DFT results

Within collision-limit rate theory on ωB97M-V//ωB97X-D3(BJ), the gas-phase ligand-exchange reaction CoCl2 + BH3 → CoHCl + BH2Cl (remark: not checked against measurements; no saddle was found, and the real rate may be far lower) is found to have an upper-bound log₁₀[k∞(100 °C)/(cm³ molec⁻¹ s⁻¹)] of -16.3, an upper-bound log₁₀[k∞(200 °C)/(cm³ molec⁻¹ s⁻¹)] of -14.5, an upper-bound log₁₀[k∞(300 °C)/(cm³ molec⁻¹ s⁻¹)] of -13.3 and an upper-bound log₁₀[k∞(400 °C)/(cm³ molec⁻¹ s⁻¹)] of -12.5.
The reaction O-H* + AlMe3 → O-AlMe2* + CH4 (AlMe3 = trimethylaluminium) on a-Al2O3 with a surface OH coverage of 7.2 per nm² (surface cell area 1.11 nm², p = 10 Pa) was studied in transition-state theory on ωB97M-V//r2SCAN+rVV10 (remark: not checked against measurements; one patch of a glass that a learned potential made; the slab has a lower form), where its EA (Arrhenius) for volatile product desorption at 250 °C equals 0.11 eV and its log10 of the first-order rate constant for desorption of the gaseous product in s⁻¹ at 250 °C equals 12.0.
Within GGA-PBEsol, the band of the O-C stretch of CH3 bonded to O (mixed with the Si-O stretch of O bonded to C and Si; skeletal bend at Si bonded to four O; 8 modes per cell) on α-cristobalite SiO2(101) surface with 4.9 OCH3/nm² (lateral cell size 1.6 nm²) is found to have an average bond length for the stretching mode of 1.422 Å.
Within r2SCAN+rVV10, one CH4 molecule in hydrogenated amorphous silicon nitride (a-SiN:H, 20 at.% H, Si44N62H26 supercell) (at one cell's bottleneck, in a ring of 6 Si and 6 N atoms, centred 1.77 Å from the nearest atom of the undisturbed glass, closest contact H to H 1.62 Å, at the transition state) (remark: the glass is a bond-switching model) is found to have a net molecular charge (Bader) of -0.06 e, a maximum bond length in the molecule of 1.082 Å, a maximum displacement magnitude among the glass matrix atoms of 1.25 Å and a glass strain energy of 1.23 eV.
The Si-vacancy pair (Si_{N}–Va_{N}) in β-Si3N4 (at N sites with 3 Si neighbors (average 1.73 Å) and 3 Si neighbors (average 1.74 Å), spin moment 1 μB in the +1 charge state and 0 μB in the 0 charge state, with the 0 charge state in a metastable structure) was studied in r²SCAN (remark: such energies were too low in their lab check), where its vertical luminescence energy for conduction-band electron capture, initial defect charge +1 equals 2.61 eV, its vertical excitation energy from the defect level to the CBM, initial charge state 0 equals 4.41 eV, its vertical photoluminescence energy for hole capture at charge 0 equals 0.58 eV and its vertical absorption energy for exciting a valence band electron to the defect at charge +1 equals 2.38 eV.
The Sb-H pair (Sb_{Si}–H_{i}) in Si (total magnetization (μB): 0 for q = +2, 1 for q = +1) was studied in HISS (remark: one charge is never the lowest (negative U); the pair isn't bound at some charges; such barriers missed their lab check, and real ones can be far lower), where its Marcus barrier height for electron trapping at the defect with charge +2 equals 0.64 eV and its Marcus barrier height for hole trapping at the defect with charge +1 equals 2.02 eV.
Ruddlesden-Popper Sr3Ti2O7 with 4 Sr replaced by Ba per 2 formula units (lowest arrangement found, stress-free, space group Fmm2, the ideal Ruddlesden-Popper cell's axes a ≤ b) was studied in PBEsol on r2SCAN+rVV10 geometries (remark: not checked against measurements), where its average Born effective charge of Ti along the a axis equals 6.70 e, its mean Born charge of titanium in the b direction equals 6.70 e, its average Born effective charge of Ti along the c axis equals 5.73 e, its average Born effective charge of O along the a axis equals -3.06 e, its mean Born charge of oxygen in the b direction equals -3.06 e and its average Born effective charge of O along the c axis equals -2.82 e.
the reaction cyclo[C(CH(CH3)2)CHCHC(CH3)(O)CHCH]* → cymene* + O* on Ru(10-11) (cymene: p-cymene) was studied in optB88-vdW//rev-vdW-DF2 (remark: the same calculation in rev-vdW-DF2 missed its lab check), where its activation energy from the adsorbed reactant equals 0.41 eV.
Within RPBE//rev-vdW-DF2, CH2C(O)CHC(CH2)O(a) → CH2CCHC(CH2)O(a) + O(a) on the Mo(111) facet is found to have an activation energy from the adsorbed reactant of 0.70 eV.
the bond-breaking step that turns adsorbed CHCC into adsorbed CCC plus hydrogen adatom on Ni/Si-terminated NiSi(111) was studied in r2SCAN+rVV10//rev-vdW-DF2 (remark: not checked against measurements), where its surface reaction energy ΔE, each adsorbate in its own cell equals 0.62 eV.
the Σ11 [1-10] (441)_1/(-2-25)_2 asymmetric tilt boundary in an fcc Au bicrystal was studied in RPBE (remark: the same calculation in r2SCAN missed its lab check; a lower structure may exist; may depend on the cell's size), where its GB energy equals 0.266 J m-2.
Within scalar-relativistic r2SCAN, the Na–Pb pair (neutral atoms, isolated) (lowest electronic state found, unrestricted calculation) is found to have a net unpaired electron count at an internuclear distance of 0.6 Å of 1, a net unpaired electron count at an internuclear distance of 0.7 Å of 1, a net unpaired electron count at an internuclear distance of 0.8 Å of 1, a net unpaired electron count at an internuclear distance of 0.9 Å of 1, a net unpaired electron count at an internuclear distance of 1 Å of 1 and a net unpaired electron count at an internuclear distance of 1.1 Å of 3.
gaseous Ta(iPr)F4⁻ (doublet, anion of: tetrafluoro(isopropyl)tantalum) was studied in ωB97X-D3(BJ), where its zero-point energy equals 2.720 eV.
Within HSE, an interstitial H atom in C-type Y2O3 (ground-state configuration in each charge state) (remark: not checked against measurements) is found to have a ΔV_rel (q = +1, EF = EV) of 2.7 Å3, a relaxation volume in charge state +1 with the Fermi level at the conduction band minimum of 7.3 Å3, a lower bound over defect orientations of the formation energy change per unit tensile biaxial strain in the (001) plane, charge +1, Fermi level at VBM of -46 meV/%, a maximum dE_f/dε over defect orientations for biaxial tensile strain in the (001) plane, q = +1, EF at the VBM of 15 meV/%, a dE_f/dε for uniaxial stress ∥ [110] (ε > 0 in tension, q = +1, EF = E_VBM, min. over orientations) of -28 meV/% and a max. dE_f/dε over orientations (uniaxial stress ∥ [110], tensile ε > 0, q = +1, EF = E_VBM) of 17 meV/%.
Within HSE06 on r2SCAN geometries, an In atom (bonded to 6 O; 3.95 Å from the defect) at interstitial H (charge -1; as H on metal; nearest metals In at 1.8 Å, Zn at 2.1 Å, In at 2.6 Å, Zn at 2.8 Å and In at 3.0 Å) in amorphous In-Ga-Zn-O (In:Ga:Zn = 4:1:1) (remark: such values missed their lab check, which had only other elements; a learned potential made the glass; usually not the lowest form at this charge) is found to have a ¹¹⁵In quadrupolar coupling constant C_Q of 163 MHz.
Within ωB97M-V/SMD//B3LYP-D4, the wet-etch step in which F⁻(aq) cleaves the Si-Si bond of SiH(GeH3)(SiH3)-SiH3 (cluster model of SiGe) (3 extra explicit H2O, [etchant] = 1 M, associative pathway) (remark: this method missed its lab check) is found to have an activation free energy at 25 °C (largest rise from the reactants or any earlier minimum) of 110.8 kJ mol⁻¹, a lg(k/s⁻¹) per bond from Eyring theory at 25 °C and c(etchant) = 1 mol/L of -6.6 and a log_10 of the second-order transition-state theory rate constant per bond in M⁻¹ s⁻¹ (25 °C, dilute limit) of -6.6.
In adatom on freestanding h-BN monolayer with a B vacancy, biaxially stretched by 2% was studied in RPBE on r2SCAN+rVV10 geometries (remark: the same calculation in r2SCAN+rVV10 missed its lab check), where its depth of the deepest binding site below the free-atom energy (positive if bound) equals 4.95 eV and its saddle-point energy for permeation relative to the free atom equals -4.03 eV.
Within r2SCAN+rVV10, the reaction Ru(EtCp)2 → C14H17Ru* + H* (by C-H scission; Ru(EtCp)2 = bis(ethylcyclopentadienyl)ruthenium) at a full inhibitor layer of 3-hexyne (bound by hexyne → C6H9* + ½ H2; 2.7 per nm²), less one molecule per cell, on Cu(111) (clean surface) (lateral cell area: 1.48 nm²) (remark: the inhibitors move aside, over an unknown barrier) is found to have a TS bond length of the reacting C–H pair of 1.73 Å, a TS bond length of the reacting H–Cu pair of 1.70 Å and a TS bond length of the reacting C–Cu pair of 2.03 Å.
Within r²SCAN, an O atom (bonded to 1 In, 1 Ga and 1 Zn; 3.62 Å from the defect) at an O vacancy (charge +2; the missing O was bonded to 2 In and 1 Ga; nearest metals In at 2.3 Å, Ga at 2.9 Å, In at 3.0 Å, Ga at 3.7 Å and Ga at 3.8 Å) in a-InGaZnO4 (remark: not checked against measurements; a learned potential made the glass; without the cell's charged background, about 0.2 eV higher per unit of positive charge; with the core hole its sign may differ) is found to have an O 1s XPS binding energy shift (initial-state approximation) referenced to the mean of all O sites in the defect-free film of -0.01 eV and an O 1s binding energy shift in the initial-state approximation, relative to the same atom without the defect of 0.23 eV.
W-site Ti in tetragonal WSi2 (I4/mmm, no. 139) was studied in optB86b-vdW on r2SCAN geometries (remark: not checked against measurements; may not be converged with the cell's size), where its defect formation energy of dissolved Ti, chemical potentials fixed by bulk Ti and bulk W equals -0.46 eV.
Within GGA-PBEsol, the Σ5 (430)/(100)[001] asymmetric tilt grain boundary in bcc W (remark: the same calculation in r2SCAN missed its lab check) is found to have a GB energy of 2.708 J m-2.
The reaction O-H* + (O)2Zr(C5H5)(NMe2)* → (O)3Zr(C5H5)* + HNMe2 (later ligand exchange; following O-H* + ZrCp(NMe2)3 → O-Zr(C5H5)(NMe2)2* + HNMe2 and then O-H* + O-Zr(C5H5)(NMe2)2* → (O)2Zr(C5H5)(NMe2)* + HNMe2; the grafted Zr is bonded to three O of the surface) on hydroxylated (-111) surface of monoclinic ZrO2, bearing 4.5 bridging OH groups per square nanometre (1.33 nm² slab cell) was studied in RPBE//r2SCAN+rVV10 (remark: r2SCAN+rVV10 missed its lab check on barriers), where its E_act equals 1.01 eV, its reverse barrier height with respect to the products in their adsorbed state equals 0.92 eV and its maximum uphill energy along the full pathway through desorption, from any state to any later one equals 1.01 eV.
Within binary-encounter-Bethe (BEB) theory on Hartree-Fock orbitals with an ωB97M-V threshold, gaseous Ir(CO)(NH3) (name: ammine(carbonyl)iridium) (remark: not checked against measurements; Hartree-Fock's electronic state may differ from DFT's) is found to have a k_ion (Maxwellian electrons, kBT = 2 eV) of 8.8e-16 m³/s, a k_ion (Maxwellian electrons, kBT = 3 eV) of 5e-15 m³/s, a k_ion (Maxwellian electrons, kBT = 5 eV) of 2.4e-14 m³/s and a k_ion (Maxwellian electrons, kBT = 10 eV) of 1e-13 m³/s.
B–O bond scission in B(OH)2-OB(OH)2, a molecular model of B2O3, via acidic hydrolysis with H3O⁺ in water (3 extra explicit H2O, [etchant] = 1 M, associative pathway) was studied in PBE0-D3(BJ)/SMD//B3LYP-D4 (remark: this method missed its lab check; probably too high, as the hydronium must stay beside the bond), where its complexation free energy at 25 °C (reactant complex minus separated reactants) equals 24.9 kJ mol⁻¹, its Gibbs free energy change at 25 °C from the separated reactants to transition state 1 (B-O bond-forming step) equals 63.0 kJ mol⁻¹, its G_rel of the 1st intermediate (adduct, T = 25 °C, referenced to separated reactants) equals 52.9 kJ mol⁻¹, its Gibbs free energy change from the isolated reactants to the second transition state (hydrogen transfer) at 25 °C equals 56.5 kJ mol⁻¹, its free energy of intermediate 2 (an adduct) with respect to the isolated reactants at 25 °C equals 58.2 kJ mol⁻¹ and its G(TS3, B-O breaking + H transfer) − G(separated reactants) at 25 °C equals 63.1 kJ mol⁻¹.
the Cl–Mn pair (neutral atoms, isolated) (CM-frame energies, classical scattering off the repulsive wall of the lowest electronic state found) was studied in scalar-relativistic CCSD(T) (remark: not checked against measurements; less sure, as one determinant describes the pair poorly), where its momentum-transfer cross section at 100 eV equals 3.10 Å², its momentum-transfer cross section at 300 eV equals 1.83 Å², its momentum-transfer cross section at 1000 eV equals 0.924 Å² and its momentum-transfer cross section at 3000 eV equals 0.428 Å².
Co on Hf's site in HfZrO4 (Pc) (an ordered alloy, in its lowest form at each charge) was studied in DD-r2SCAN (remark: not checked against measurements), where its triple acceptor level (2-/3-) above Ev equals 6.05 eV, its pressure coefficient of ε(-2/-3) − EV equals 23 meV/GPa and its d[EC − ε(-2/-3)]/dP equals -9 meV/GPa.
the aqueous oxidation of the Si-Si bond of SiH(OSiH3)2-SiH3 (a cluster model of silicon's native oxide) by H2O2 (stepwise oxidative pathway, 1 M etchant, 3 added explicit waters) was studied in LC-ωPBE-D3(BJ)/SMD//B3LYP-D4 (remark: this method missed its lab check), where its complexation free energy at 25 °C (reactant complex minus separated reactants) equals 36.9 kJ mol⁻¹, its free energy of the adduct intermediate relative to the isolated reactants at 25 °C equals 71.7 kJ mol⁻¹, its ΔG‡ of TS2 for Si–O formation with Si–Si cleavage, O–O cleavage and H transfer at 25 °C, measured from the separated reactants equals 128.2 kJ mol⁻¹ and its relative Gibbs energy of the post-reaction complex (25 °C, separated reactants as zero) equals -506.5 kJ mol⁻¹.
Within HSE06 on r2SCAN geometries, an O atom (bonded to 2 In and 1 Ga; 3.73 Å from the defect) at interstitial H (charge -1; as a hydroxyl; nearest metals Zn at 2.6 Å, In at 2.8 Å, In at 2.9 Å, In at 3.1 Å and In at 3.1 Å) in amorphous In-Ga-Zn-O (In:Ga:Zn = 5:1:3) (remark: such values missed their lab check; a learned potential made the glass; metals trap two of the electrons, and in HSE06 such forms are almost never as stable as charge +1; includes a lasting rearrangement of the glass) is found to have a ¹⁷O C_Q of 4.47 MHz.
Within r²SCAN, interstitial C at a Σ9 (221)[1-10] symmetric tilt grain boundary in CsCl-prototype RuAl (solute coverage of one atom per 0.80 nm²) (remark: not checked against measurements) is found to have a lowest segregation energy relative to an interstitial site in bulk RuAl (negative = favored) of -0.97 eV.
Within ωB97M-V//ωB97X-D3(BJ), the gas-phase dissociation HfCl3(OMe) → HfCl3 + OCH3 (remark: not checked against measurements) is found to have a bond dissociation energy at 0 K of 5.34 eV.
single Pb atom on freestanding pristine monolayer SnS2 in the 1T phase was studied in RPBE on r2SCAN+rVV10 geometries (remark: not checked against measurements; may not be converged; the highest hop lies on one face, not in the crossing), where its out-of-plane migration barrier through the layer from the landing site equals 1.57 eV.
Within r2SCAN ΔSCF on r2SCAN+rVV10 geometries, a surface N atom (bonded to 4 Al; 0.1 Å below the adsorbate-free surface's top heavy atom) beside reacted CF2 (split into CF (on Al and N) and F (on Al)) on bare AlN(10-10) (coverage 1.08 per nm²) (remark: its lab check passed, but had no case like this; other products may be lower) is found to have a BE(N 1s) relative to E_vac of the surface prior to adsorption (single-line experimental calibration) of 401.05 eV, a N 1s chemical shift referenced to the substrate's own N 1s line of -0.05 eV, an initial-state N 1s chemical shift referenced to the substrate signal of -0.20 eV and a ΔBE_final(N 1s) vs. substrate peak of 0.15 eV.